When zinc-blende GaN (F-43m) is calculated with Tersoff (force field), the energy difference ΔE with respect to the wurtzite phase is 0.000 meV per atom.
When B1 BeS is calculated with PET-OMat-S (machine-learned potential), the energy difference ΔE with respect to the wurtzite phase is 549.7 meV per atom.
When NaCl-type MgSe is calculated with MACE-MPA-0 (machine-learned potential), the energy difference ΔE with respect to the wurtzite phase is 19.65 meV per atom.